DFT results

Task: estimate the MACE-MPA-0 (machine-learned potential) result for Ca2LaYAg2Te6 (space group C2/m).
Answer: enthalpy of formation -1.21 eV/atom